DFT results

HSE06 on r²SCAN geometries gives a Zn atom (bonded to 4 O; 2.46 Å from the defect) at interstitial H (charge -1; as a hydroxyl; nearest metals Ga at 2.4 Å, Zn at 2.5 Å, Zn at 2.9 Å, Zn at 2.9 Å and Ga at 3.1 Å) in amorphous InGaZnO4 (cooled at 3 K/ps) (remark: such values missed their lab check; a learned potential made the glass; metals trap two of the electrons, and in HSE06 such forms are almost never as stable as charge +1) a quadrupole coupling C_Q of ⁶⁷Zn of -13.6 MHz.